Computed values

crystal  space group  case  method  remark  result
hafnium(IV) carbide  Fm3̄m  vacancy-mediated migration of Ni, replacing carbon, with a carbon-site vacancy as its partner  HSE06 on r2SCAN geometries  not checked against measurements; a hybrid on so coarse a k-mesh is unreliable in a metal; activation energies built on it missed their lab check  migration barrier (in all three dimensions) 3.14 eV
B1 magnesium monoxide  -  diffusion of interstitial He, path: the lowest for long-range travel, charge 0  DFT (PBEsol)  not checked against measurements  migration barrier 0.76 eV; migration volume (positive if pressure raises the barrier) 3.3 Å³; slope of the migration barrier with tensile biaxial strain in the (001) plane (minimum over orientations) -188 meV/%; slope of the migration barrier with tensile biaxial strain in the (001) plane (maximum over orientations) 27 meV/%; slope of the migration barrier with tensile strain under uniaxial stress along [110] (minimum over orientations) -125 meV/%; slope of the migration barrier with tensile strain under uniaxial stress along [110] (maximum over orientations) 12 meV/%